First-principles data

At the r2SCAN+rVV10//rev-vdW-DF2 level, the reaction Cu(hfac)2(g) + 2 Al(C2H5)3(g) → CuAl2(s) + 3/2 CF3CHCHC(CF3)O(g) + 6 C2H4(g) + HCHO(g) + 3/2 CO(g) + 3 HF(g) (hfac: hexafluoroacetylacetonate) (remark: this method missed its lab check, putting depositions too far uphill) shows a ΔE_rxn (electronic) of 6.32 eV, a ΔG at 200 °C with each gas at 1 bar of -1.51 eV, a ΔG at 300 °C with each gas at 1 bar of -3.00 eV and a ΔG at 400 °C with each gas at 1 bar of -4.47 eV.